According to optB88-vdW//r2SCAN+rVV10, the reaction MoOCl4 → MoOCl3* + Cl* on hydroxylated m-HfO2(-111) (2.3 terminal OH/nm², 2.3 bridging OH/nm²) (lateral cell area: 1.31 nm²) (remark: r2SCAN+rVV10 missed its lab check on barriers; a higher saddle may lie on the way; a lower path may exist; other bonds change too) has a ΔETS (vs. separated reactants) of -1.88 eV.
According to transition-state theory on HSE06-D3(BJ)//r2SCAN+rVV10, bis(ethylcyclopentadienyl)ruthenium adsorbed on a full inhibitor layer of (dimethylamino)trimethylsilane (bound by SiMe3(NMe2) + H* → SiC3H9* + C2H7N; 2.8 per nm²), less one molecule per cell, on hydroxylated wurtzite ZnO(0001), with 5.6 bridging OH per nm² (1.44 nm² cell) (remark: not checked against measurements; the polar slab has an unscreened field; with estimated vibrations) has an Ea(molecular desorption, 250 °C) in the Arrhenius rate law of 0.97 eV, a log10 of the rate constant for non-dissociative desorption in s⁻¹ at 150 °C of 6.7, a log10 of the rate constant for non-dissociative desorption in s⁻¹ at 250 °C of 8.9 and a log10 of the rate constant for non-dissociative desorption in s⁻¹ at 350 °C of 10.4.
At the RPBE//r2SCAN+rVV10 level, the reaction RuCp2 → C10H9Ru* + H* (by C-H scission; RuCp2 = bis(cyclopentadienyl)ruthenium) on NiSi(010) (bare, space group Pnma, shortest axis b) (lateral cell area: 1.13 nm²) (remark: r2SCAN+rVV10 missed its lab check on barriers; a higher saddle may lie on the way; crowded by its periodic images; the slab has a lower form) shows a ΔETS (vs. separated reactants) of 1.60 eV.
According to transition-state theory on ωB97M-V//r2SCAN+rVV10, (1,3-cyclohexadiene)(methylcyclopentadienyl)iridium adsorbed on methylated amorphous SiO2 with 2.8 × 10¹⁴ Si-CH3/cm² and 1.4 × 10¹⁴ OH/cm² (SiOCH model) (A = 1.45 nm², P = 10 Pa) (remark: not checked against measurements; one patch of a glass that a learned potential made; the slab may have a lower form) has a log₁₀ of the equilibrium fractional surface coverage of the undissociated molecule at 250 °C, reactions excluded of -6.4.
According to transition-state theory on rev-vdW-DF2//r2SCAN+rVV10, the reaction [C4H10O3Si]H* + HfCp(NMe2)3 → [C4H10O3Si]Hf(C5H5)(NMe2)2* + HNMe2 (HfCp(NMe2)3 = (cyclopentadienyl)tris(dimethylamido)hafnium) at a full inhibitor layer of butyltrihydroxysilane (bound by Si(nBu)(OH)3 → SiC4H11O3* + ½ H2; 5.4 per nm²), less one molecule per cell, on bare tungsten(110) (A = 1.48 nm², P = 10 Pa) (remark: not checked against measurements; a product has no bond to the surface, and might desorb; an unconfirmed saddle; the reference layer relaxed to a lower form; the separated products may be too high; with estimated vibrations) has a log10 of net reaction events per site per second at 150 °C, disregarding competing reactions of -18.0, a log10 of net reaction events per site per second at 250 °C, disregarding competing reactions of -15.9 and a log10 of net reaction events per site per second at 350 °C, disregarding competing reactions of -14.5.
At the optB88-vdW//r2SCAN+rVV10 level, the reaction [C6H6N]* + MoOCl4 → Cl* + [C6H6N]MoOCl3 at a full inhibitor layer of aniline (bound by aniline → C6H6N* + ½ H2; 4.5 per nm²) on pristine (100) surface of TiN (lateral cell area: 1.78 nm²) (remark: not checked against measurements; other bonds change too; the top may be a constrained point on the way into the layer) shows a ΔETS (vs. separated reactants) of -0.33 eV.
At the HSE06-D3(BJ)//r2SCAN+rVV10 level, the reaction Mo(PhEt)2 → Mo(PhEt)* + PhEt (Mo(PhEt)2 = bis(ethylbenzene)molybdenum) on Si(100)-(2×1):Cl with one Cl per dimer atom (lateral cell area: 1.18 nm²) (remark: r2SCAN+rVV10 missed its lab check on barriers; a lower path may exist; an electron probably moves on adsorption; from a constrained structure, not a true saddle; its electronic state is in doubt) shows an energy barrier with respect to the adsorbed state of 2.31 eV.
According to transition-state theory on optB88-vdW//r2SCAN+rVV10, HfCl4 adsorbed on a full inhibitor layer of benzenethiol (bound by PhSH → C6H5S* + ½ H2; 1.9 per nm²), less one molecule per cell, on bare ruthenium(0001) (A = 1.57 nm², P = 10 Pa) (remark: not checked against measurements; with estimated vibrations) has a log₁₀ of the equilibrium fractional surface coverage of the undissociated molecule at 250 °C, reactions excluded of 0.0.